Computed values

crystal & symmetry & case & functional & remark & result \\
\hline
the gas-phase protolysis Sc(NH2)2Br + NH3 → Sc(NH2)3 + HBr & - & - & CCSD(T)//ωB97X-D3(BJ) & the same calculation in ωB97M-V missed its lab check on transition metals' reaction enthalpies & enthalpy of reaction at 298 K 124.6 kJ mol⁻¹ \\
aluminium nitride (AlN) & - & complex formed by a sulfur-on-nitrogen substitution and a silicon-on-aluminum substitution, ground-state configuration in each charge state & HSE & the pair may not be bound; not checked against measurements & relaxation volume of the defect with charge +2, electron chemical potential at the VBM 9.7 Å³; relaxation volume at charge +2, Fermi level at the bottom of the conduction band 23.7 Å³; dΔE_f/dε for (001) in-plane biaxial strain (positive in tension), q = +2, ε$_{F}$ = 0 at the VBM 1 meV/%; lowest slope of formation energy vs. tensile strain among defect orientations, uniaxial stress along [100], charge +2, Fermi level at the valence band maximum -6 meV/%; strain coefficient of the formation energy (tension positive) for uniaxial loading along [100] with free lateral relaxation, most positive over orientations, charge +2, Fermi level at E$_{V}$ 13 meV/% \\
Si–N bond cleavage in the silicon nitride cluster model Si(NHSiH$_{3}$)(NH$_{2}$)$_{2}$-NHSiH$_{3}$ by HF with HCl in aqueous solution & - & 3 additional explicit water molecules, 1 M preassociated etchant, associative pathway & ωB97M-V/SMD//B3LYP-D4 & this method missed its lab check & Gibbs free energy of the third intermediate (adduct) relative to the separated reactants at 25 °C -127.9 kJ mol⁻¹; ΔG(TS4) vs. separated reactants (Si–N cleavage, 25 °C) -119.5 kJ mol⁻¹; relative free energy of the product complex (PC) at 25 °C, with the sum of the isolated reactants set to zero -132.5 kJ mol⁻¹ \\
intermediate of the gas-phase ligand exchange V(N(CH3)2)4 + AlH3 → VH(N(CH3)2)3 + AlH2(N(CH3)2) & - & doublet (S = 1/2), with the breaking bond not yet broken and the forming bond already formed & ωB97M-V//ωB97X-D3(BJ) & not checked against measurements & enthalpy change from the free reactants at 298 K -139.2 kJ mol⁻¹ \\
amorphous phase of In-Ga-Zn-O with 1:2:1 cation stoichiometry & - & O atom (bonded to 2 Ga and 1 Zn at 1.82 to 1.96 Å), defect-free, melt-quenched sample 5 & r2SCAN with semicore states & such values missed their lab check; a learned potential made the glass; the sign means little, as η is near 1 & NQCC C_Q for ¹⁷O -4.27 MHz \\
PtAl2 & Fm-3m & W migration by the vacancy mechanism, on Al's site, paired with a vacancy of Al & PBEsol on r2SCAN geometries & not checked against measurements; activation energies built on it missed their lab check & 3D migration barrier 1.62 eV; peak energy of the highest impurity–vacancy exchange step, measured from the most strongly bound impurity–vacancy pair 1.62 eV \\
C & Fd-3m & N on C's site, net spin 1 μB at charge 0 and 0 μB at charge -1 & DD-r2SCAN & - & (0/−1) level relative to the valence band maximum 4.81 eV; (0/−1) level's depth below the conduction band minimum 0.78 eV \\
amorphous SiOₓ with x = 1.75 (modelled as Si40O70) & - & reaction Si-Si + HBr → Si-Br + H-Si of one molecule with one Si-Si bond, at the bond with the lowest transition state found & rev-vdW-DF2 on r2SCAN+rVV10 geometries & barely checked against measurements; the glass is a bond-switching model; probably about 0.2 eV too low, to judge by coupled cluster on molecules & reaction barrier measured from the molecule's most stable state beside the bond 1.18 eV \\
Si_i near the SiO$_{2}$/Si$_{3}$N$_{4}$ interface & - & 6.6 Å into the amorphous Si3N4 from interface 2, bonded to 4 N at charge +4, bonded to 1 H + 2 N + 1 Si at charge -2, Fermi level at the VBM of amorphous Si3N4, against Si & r²SCAN & one site in one model; its rebonding leaves an atom further out short of a bond; the defect moves or rebonds away from this site; not converged with the cell's size; not checked against measurements & E$_{form}$(q = +2) -2.45 eV; E$_{form}$(q = +1) -1.02 eV \\
GaN(0001), with three Cl for every four top Ga atoms & - & one impact of a neutral 50 eV Ar atom, incident along the normal, aimed at a point 0.1 Å from the highest atom, which is Cl, on a line that passes 0.13 Å from Cl 2.1 Å above the top and 0.40 Å from Ga at the top, slab at 0 K & r²SCAN & not checked against measurements; one trajectory, not a mean & net energy change of the relaxed slab plus any departed species at rest, relative to the pristine slab and the free projectile 3.79 eV \\
α-cristobalite SiO$_{2}$(101) surface with 4.9 single silanol groups per nm² & - & Al atom (bonded to 3 C, and to O of the surface) of intact adsorbed Al(iPr)3, surface coverage 0.61 nm⁻² & HSE06 ΔSCF on r2SCAN+rVV10 geometries & its lab check passed, but had no case like this; its calibration, in a metal, may not carry over & binding energy E$_{b}$ of the aluminum 2p3/2 level with respect to the vacuum level of the surface without adsorbates (calibrated to one measured line) 77.30 eV \\
VN & P-6m2 & Na migration by the vacancy mechanism, on V's site, paired with a vacancy of V, rich limits set by the pure elements or spontaneous vacancies, ignoring other compounds & RPBE on r2SCAN geometries & the same calculation in r2SCAN missed its lab check; a structure wasn't relaxed in its final electronic state; diffusion in real samples may be far faster & activation energy of diffusion with equilibrium vacancies, V-rich 5.97 eV; activation energy of diffusion with equilibrium vacancies, N-rich 4.03 eV \\
NiAl & Pm-3m & Cd on Ni's site, rich limits set by the pure elements or spontaneous vacancies, ignoring other compounds & RPBE on r2SCAN geometries & not checked against measurements & solution energy of Cd under Ni-rich conditions, relative to bulk Cd 2.65 eV; solution energy of Cd under Al-rich conditions, relative to bulk Cd 1.61 eV \\
bare (111) face of Ni & - & recoil ejection of Ni from the surface, 0.62 nm² cell at 0 K, one run after an energy transfer of 6.479 eV knocks the outermost Ni outward along the normal, initially 9 Ni–Ni bonds to the surface & r2SCAN molecular dynamics & - & Ni kinetic energy perpendicular to the surface at 119.49 fs 0.73 eV; Ni kinetic energy perpendicular to the surface at 159.71 fs 0.42 eV \\
the reaction BHOC(CF3)(CHC(CF3)(O))* → hfac* + BH* on Ir(100) & - & hfac: hexafluoroacetylacetonate & harmonic transition-state theory on rev-vdW-DF2 & this method missed its lab check on barriers & log10(k$_{1}$/s⁻¹), forward step, T = 200 °C 6.2; log10(k$_{1}$/s⁻¹), forward step, T = 300 °C 7.4; log10(k$_{1}$/s⁻¹), forward step, T = 400 °C 8.2; log10 of the reverse rate constant in s⁻¹ at 300 °C, per site at unit coverages 3.0 \\
Sn at a (20-21)[1-210] STGB in hcp Ru & - & solute coverage of 1.39 nm⁻² & RPBE & the same calculation in r2SCAN missed its lab check & energy change on moving the solute from its most stable bulk Ru site to the most stable segregation site (negative if bound) -0.95 eV \\
α-aluminium oxide & - & complex formed by a carbon-on-oxygen substitution and a gallium-on-aluminum substitution, charge 0, spin 1, about C1 symmetry, nucleus: Al with 5 O at 1.83 to 2.06 Å and 1 C at 2.08 Å, 2.08 Å from the atom with the most spin & DD-PBE0 on HSE06 geometries & - & aluminum-27 nuclear quadrupole coupling eQV_zz/h -4.34 MHz; Voronoi atomic spin population ρ 0.059 electrons \\
β-Si3N4(0001) with 6.0 NH2 and 6.0 NH per nm², then modified (NH2 replaced by Br: 0.7 per nm²) & - & recoil ejection of SiBr from the surface, COM kick to SiBr along the outward normal, E$_{recoil}$ = 64.16 eV, 3 Si-N bonds to slab, group's Si at depth 2.30 Å from topmost atom, A$_{cell}$ = 1.50 nm², T = 0 K, one run & r2SCAN molecular dynamics & - & potential energy change at 5.05 fs 2.33 eV; potential energy change at 10.12 fs 6.04 eV; potential energy change at 15.23 fs 8.76 eV; potential energy change at 20.34 fs 10.40 eV; potential energy change at 25.47 fs 11.55 eV; potential energy change at 30.62 fs 12.78 eV \\
vapor-phase conversion of RhHCl$_{2}$ and SiH$_{4}$ into RhH$_{2}$Cl and SiH$_{3}$Cl by exchange of ligands & - & - & r2SCAN-D4//ωB97X-D3(BJ) & not checked against measurements & enthalpy of activation at 298 K (triplet pathway, from separated reactants) 47.8 kJ mol⁻¹ \\
interstitial O near the interface of amorphous SiO2 on monolayer MoS2 & - & 0.1 Å into the monolayer MoS2 from interface 1, bonded to 1 S at charge 0, bonded to 1 S at charge -2, Fermi level at the VBM of monolayer MoS2, against O2 molecules & r2SCAN+rVV10 & one site in one model; a charge may be bound only by the small cell; not checked against measurements & E$_{form}$(q = -1) 1.21 eV \\
polar orthorhombic (Pca21) HfO2 with Y on 6.25% of the cation sites and compensating vacancies on 1.56% of the O sites & - & (001) film at +2% biaxial strain, one quasi-random Hf30Y2O63 cell, uniform polarization reversal with the polar and spacer layers swapping roles & r2SCAN+rVV10 & this method missed its lab check; the path passes a structure below both polar states; probably an upper bound; real films switch at far lower fields & intrinsic coercive field from max. dE/dP along the path, forward switching 21.4 MV/cm; intrinsic E$_{c}$ from the steepest slope of the path (backward) 30.6 MV/cm \\
monolayer MoS2, with one top S in 16 missing & - & reaction ZnEt2 → ZnEt* + Et* (dissociative adsorption), slab model with a 1.40 nm² lateral cell & rev-vdW-DF2//r2SCAN+rVV10 & not checked against measurements & precursor-state adsorption energy before reaction (negative = bound) -0.54 eV; energy of reaction from isolated reactants to product, at the best site identified 0.48 eV \\
amorphous Ga-Zn-O with Ga:Zn = 1:5 & - & O atom (bonded to 1 Ga and 3 Zn; 2.71 Å from the defect) at interstitial H (charge +1; as a hydroxyl; nearest metals Zn at 2.4 Å, Zn at 2.5 Å, Zn at 2.6 Å, Zn at 2.6 Å and Ga at 2.8 Å) & r²SCAN & not checked against measurements; a learned potential made the glass; without the cell's charged background, about 0.2 eV higher per unit of positive charge; with the core hole its sign may differ & initial-state O 1s core-level shift (CLS) from the mean O binding energy in the defect-free film 0.25 eV; change in the atom's initial-state O 1s binding energy on introducing the defect 0.12 eV \\
bare ZrO$_{2}$(001) (monoclinic, rearranged, 2.8 HBr adsorbed per nm²) & - & periodic surface cell, 1.07 nm² in area & r2SCAN+rVV10 & a rebuilt layer, which a real surface needn't reach & mean QTAIM (Bader) atomic charge in the starting surface, surface Zr subsequently bonded to 1 added Br 2.61 e; average Bader charge on surface Zr atoms with 1 added Br, after surface modification 2.61 e; average backbond length to O before the modification for surface Zr bound to 1 of the added Br (intact backbonds only) 2.102 Å; mean Zr–O back-bond length after modification, intact back bonds of surface Zr bonded to 1 added Br 2.130 Å \\